Within r2SCAN molecular dynamics, one impact of a neutral 14.3 eV Xe atom on bare Pt(111) (incident at 45° from the normal, on a line that passes 0.70 Å from Pt at the top and 1.57 Å from Pt at the top, slab at 0 K, at the moment of the greatest force on the projectile) (remark: one trajectory, not a mean) is found to have a force experienced by the projectile of 27.1 eV/Å, a projectile–nearest Pt distance of 1.96 angstrom, a signed depth of the projectile from the uppermost host atom (positive downward) of -1.56 angstrom and an E_kin of the projectile of 4.35 eV.
Within r2SCAN molecular dynamics, one impact of a neutral 15 eV Ar atom on Si(100)-(2×1), with one Br on each dimer atom (incident along the normal, aimed at a point 0.1 Å from the highest atom, which is Br, on a line that passes 0.10 Å from Br 2.1 Å above the top and 0.70 Å from Si at the top, slab at 0 K, at the moment of the greatest force on the projectile) (remark: one trajectory, not a mean) is found to have a force experienced by the projectile of 31.2 eV/Å, a projectile–nearest Br distance of 1.74 angstrom, a signed depth of the projectile from the uppermost host atom (positive downward) of -3.66 angstrom and an E_kin of the projectile of 0.80 eV.
Within r2SCAN molecular dynamics, one impact of a neutral 25 eV Ar atom on bare W(110) (incident along the normal, aimed at a point 0.1 Å from the middle of the widest gap between the top atoms, on a line that passes 1.57 Å from W at the top and 1.73 Å from W at the top, slab at 0 K, at the moment of the greatest force on the projectile) (remark: one trajectory, not a mean) is found to have a force experienced by the projectile of 23.8 eV/Å, a projectile–nearest W distance of 1.81 angstrom, a signed depth of the projectile from the uppermost host atom (positive downward) of -0.75 angstrom and an E_kin of the projectile of 8.80 eV.
One impact of a neutral 25 eV H atom on amorphous SiO₂ with 1.4 free OH groups per nm² (incident along the normal, aimed at a point 0.1 Å from the highest Si atom, on a line that passes 1.28 Å from O at the top and 1.96 Å from H 0.1 Å above the top, slab at 0 K, at the moment of the greatest force on the projectile) was studied in r2SCAN molecular dynamics (remark: the pseudopotentials make the closest collision's repulsion too low; one trajectory, not a mean; a learned potential made the glass), where its force experienced by the projectile equals 93.8 eV/Å, its projectile–nearest Si distance equals 0.71 angstrom, its signed depth of the projectile from the uppermost host atom (positive downward) equals 0.28 angstrom and its E_kin of the projectile equals 0.90 eV.